Simulation summary

crystal & theory & interfacial energy σ [J/m²] \\
\hline
CaPb3 on GaSb(001) & r2SCAN & -0.14 \\
Si(110) covered by ScSi, with interfacial Pt & r2SCAN & 0.28 \\
Ti2Pd3 on Si(001) & r2SCAN & 0.27 \\
W on AlSb(110) & r2SCAN & 1.69 \\
GaAs(001) covered by Zr$_3$Ir & r2SCAN & -0.25 \\
AlN(10$\bar{1}$0) covered by ZrAg & r2SCAN & 1.80 \\
InAs(001) covered by ZrRu$_2$ & r2SCAN & 0.49 \\
ZrN on Si(001) & r2SCAN & 1.99 \\